Computed values

Task: estimate the r2SCAN result for DyZnIn (space group P6<sub>3</sub>/mmc).
Answer: dip position in the reflection spectrum 490 nm and minimum reflectance of the dip 41 %